Computed values

- NiPt2Ru3 (space group Cm), (010) slab, 5.4 Å thick: HSE03 net spin moment 0.98 μB/atom